Computed values

crystal & symmetry & case & method & result \\
\hline
hexagonal Na3P & P63/mmc & gap: HSE06, wavelength: 589, thickness: 500 & an independent-particle absorption spectrum (r2SCAN, shifted to HSE06's gap) & calculated offset of the absorption edge above E$_g$ 0.06 eV; refractive index n (λ = 589 nm) 2.89; Δn(589 nm) 0.238 \\
Cs$_2$CuS$_4$V & Fddd, orthorhombic & gap: HSE06, wavelength: 589, thickness: 500 & an independent-particle absorption spectrum (r2SCAN+rVV10, shifted to HSE06's gap) & calculated offset of the absorption edge above E$_g$ 0.37 eV; polarization anisotropy of the absorption onset 0.13 eV; α at λ = 589 nm 0.00 per μm; theoretical maximum solar cell efficiency for a film 500 nm thick 7.9 %; refractive index n (λ = 589 nm) 2.42; Δn(589 nm) 0.357 \\
Cd$_2$Cs$_3$F$_7$ & I4/mmm, tetragonal & gap: HSE06, wavelength: 589, thickness: 500 & an independent-particle absorption spectrum (r2SCAN+rVV10, shifted to HSE06's gap) & calculated offset of the absorption edge above E$_g$ 1.19 eV; refractive index n (λ = 589 nm) 1.57; Δn(589 nm) 0.003 \\
BiBr$_2$Sn & P2$_1$/m, monoclinic & gap: HSE06, wavelength: 589, thickness: 500 & an independent-particle absorption spectrum (r2SCAN+rVV10, shifted to HSE06's gap) & calculated offset of the absorption edge above E$_g$ 0.11 eV; polarization anisotropy of the absorption onset 0.37 eV; α at λ = 589 nm 16.89 per μm; theoretical maximum solar cell efficiency for a film 500 nm thick 20.3 %; refractive index n (λ = 589 nm) 3.43; Δn(589 nm) 0.538 \\
Al1 Bi2 Br5 Te2 & P-1 & gap: HSE06, wavelength: 589, thickness: 500 & an independent-particle absorption spectrum (r2SCAN+D4, shifted to HSE06's gap) & calculated offset of the absorption edge above E$_g$ 0.57 eV; polarization anisotropy of the absorption onset 0.63 eV; α at λ = 589 nm 1.70 per μm; theoretical maximum solar cell efficiency for a film 500 nm thick 14.4 %; refractive index n (λ = 589 nm) 3.10; Δn(589 nm) 0.525 \\
perovskite lanthanum rhodium oxide & - & gap: HSE06, wavelength: 589, thickness: 500 & an independent-particle absorption spectrum (r2SCAN, shifted to HSE06's gap) & calculated offset of the absorption edge above E$_g$ 0.20 eV; refractive index n (λ = 589 nm) 3.13; Δn(589 nm) 0.125 \\
Co$_2$F$_{12}$Na$_5$ & P1, triclinic & gap: own, wavelength: 589, thickness: 500 & r2SCAN+U & calculated offset of the absorption edge above E$_g$ 0.13 eV; calculated Kane parameter E$_p$ for the transition across the lowest direct bandgap 0.00 eV; α at λ = 589 nm 0.00 per μm; theoretical maximum solar cell efficiency for a film 500 nm thick 12.7 %; refractive index n (λ = 589 nm) 1.66; Δn(589 nm) 0.083 \\
Ag$_3$NbSe$_4$ & P$\bar{4}$3m, cubic & gap: HSE06, wavelength: 589, thickness: 500 & an independent-particle absorption spectrum (r2SCAN+rVV10, shifted to HSE06's gap) & calculated offset of the absorption edge above E$_g$ 0.47 eV; polarization anisotropy of the absorption onset 0.00 eV; α at λ = 589 nm 0.00 per μm; theoretical maximum solar cell efficiency for a film 500 nm thick 7.9 %; refractive index n (λ = 589 nm) 2.77; Δn(589 nm) 0.000 \\
Cs2AgP & Cmcm & gap: HSE06, wavelength: 589, thickness: 500 & an independent-particle absorption spectrum (PBE, shifted to HSE06's gap) & calculated offset of the absorption edge above E$_g$ 0.31 eV; polarization anisotropy of the absorption onset 0.58 eV; α at λ = 589 nm 2.75 per μm; theoretical maximum solar cell efficiency for a film 500 nm thick 23.0 % \\
tetragonal Br$_5$CsPb$_2$ & - & gap: HSE06, wavelength: 589, thickness: 500 & an independent-particle absorption spectrum (r2SCAN+rVV10, shifted to HSE06's gap) & calculated offset of the absorption edge above E$_g$ 0.32 eV; polarization anisotropy of the absorption onset 0.18 eV \\
TlCa2TaO6 & P21/c & gap: HSE06, wavelength: 589, thickness: 500 & an independent-particle absorption spectrum (r2SCAN+rVV10, shifted to HSE06's gap) & calculated offset of the absorption edge above E$_g$ 0.45 eV; polarization anisotropy of the absorption onset 0.01 eV; α at λ = 589 nm 0.00 per μm; theoretical maximum solar cell efficiency for a film 500 nm thick 0.0 %; refractive index n (λ = 589 nm) 2.16; Δn(589 nm) 0.038 \\
Cl$_4$I$_3$SbTi & P6$_3$mc, hexagonal & gap: HSE06, wavelength: 589, thickness: 500 & an independent-particle absorption spectrum (r2SCAN+D4, shifted to HSE06's gap) & calculated offset of the absorption edge above E$_g$ 0.03 eV; polarization anisotropy of the absorption onset 0.00 eV; α at λ = 589 nm 0.00 per μm; theoretical maximum solar cell efficiency for a film 500 nm thick 12.3 %; refractive index n (λ = 589 nm) 2.38; Δn(589 nm) 0.199 \\